DFT results

Mo7Cr (space group R-3m), W incorporated on the Cr sublattice, substitution level 1/4 by SevenNet-l3i5 (machine-learned potential) -> substitution energy -0.13 eV
UNi4Al (space group F-43m), Tl substituting for Al, 1 in 4 by SevenNet-0 (machine-learned potential) -> substitution energy 1.37 eV
ordered BeS0.5Se0.5 (space group I-42d), Sb incorporated on the S sublattice, substitution level 1/8 by LDA (remark: doubtful: it includes the strain energy of another functional's geometry) -> substitution energy 4.05 eV
TaFeSi (space group Pnma), Mo incorporated on the Ta sublattice, substitution level 1/8 by r²SCAN -> substitution energy 0.64 eV
Cs2LiTlCl6 (space group Fm-3m), Na incorporated on the Li sublattice, substitution level 1/4 by SG4 -> substitution energy 0.03 eV
LaScGeO5 (space group C2/c), Ba incorporated on the La sublattice, substitution level 1/4 by PET-OMat-S (machine-learned potential) -> substitution energy 3.42 eV
Ga2S3 (space group I4_1md), Zn incorporated on the Ga sublattice, substitution level 1/16 by r2SCAN+D3(BJ)-ATM -> substitution energy 1.41 eV
Sc6WSb2 (space group P31m), Mg substituting for Sc (11-fold site), 1 in 18 by PBEsol (remark: doubtful) -> substitution energy 0.97 eV
In3Ga4P4As3 (space group R3m), Sn incorporated on the P sublattice (next to 4 In), substitution level 1/12 by MACE-MPA-0 (machine-learned potential) -> substitution energy 1.27 eV
TiAl2 (space group Cmmm), Ru incorporated on the Ti sublattice, substitution level 1/12 by PET-MAD-S 1.6 (machine-learned potential) -> substitution energy 0.32 eV
Cd2Hg3Zn2Te7 (space group P1), Ga incorporated on the Hg sublattice (site 3 of 3), substitution level 1/6 by optB88-vdW (remark: doubtful: it includes the strain energy of another functional's geometry) -> substitution energy -0.10 eV
Ta2Nb4CN5 (space group Pmm2), W incorporated on the Ta sublattice (next to 6 N), substitution level 1/8 by TM (remark: doubtful: it includes the strain energy of another functional's geometry) -> substitution energy 1.38 eV
ordered Mg1.5Zn0.5GeO4 (space group R-3m), Si incorporated on the Ge sublattice, substitution level 1/4 by PBEsol -> substitution energy -2.94 eV
4H-NbSe2 (space group P-6m2), Hf incorporated on the Nb sublattice (site 3 of 3), substitution level 1/12 by r²SCAN (remark: doubtful: it includes the strain energy of another functional's geometry) -> substitution energy -0.69 eV
orthorhombic MgSiN2 (space group Pna2_1), Mn incorporated on the Mg sublattice, substitution level 1/8 by r²SCAN -> substitution energy 1.42 eV
Cs2CdSnCl6 (space group Fm-3m), I incorporated on the Cl sublattice, substitution level 1/18 by MS-PBEl (remark: doubtful: it includes the strain energy of another functional's geometry) -> substitution energy 0.93 eV
CaCu2GeS4 (space group I-42m), Se incorporated on the S sublattice, substitution level 1/16 by PBEsol -> substitution energy 0.32 eV
CdSnP2 chalcopyrite, Ti incorporated on the Sn sublattice, substitution level 1/8 by r2SCAN+D3(BJ)-ATM+SOC (remark: doubtful: it includes the strain energy of another functional's geometry) -> substitution energy -0.92 eV
Ca2AgAl7 (space group C222), Sn incorporated on the Al sublattice (site 4 of 5), substitution level 1/21 by LDA (remark: doubtful: it includes the strain energy of another functional's geometry) -> substitution energy 0.08 eV
PbZrO3 (space group Imma), Nb incorporated on the Zr sublattice, substitution level 1/6 by r2SCAN+rVV10 -> substitution energy 3.00 eV
ordered W0.8Mo0.2S1.2Te0.8, Cl incorporated on the S sublattice (site 2 of 6) in a sheet, substitution level 1/18 by r2SCAN+D3(BJ)-ATM (remark: doubtful: it includes the strain energy of another functional's geometry) -> substitution energy 1.23 eV
Si5C (space group P2/m), Ga incorporated on the Si sublattice (site 3 of 5), substitution level 1/20 by LDA (remark: doubtful: it includes the strain energy of another functional's geometry) -> substitution energy 0.48 eV
Y2CS (space group P63/mmc), As substituting for C, 1 in 8 by PBEsol -> substitution energy -1.55 eV
K3PdH5 (space group P4/mbm), Ag incorporated on the K sublattice (10-fold site), substitution level 1/12 by r²SCAN -> substitution energy 1.37 eV